Hf<sub>2</sub>Si<sub>2</sub>TeSe (P4mm, no. 99) | r²SCAN+rVV10 | density: 8.49 g/cm³ | energy above competing phases: 10 meV/atom | cohesive energy: 5.67 eV/atom | states at Fermi level: 0.13 per eV per atom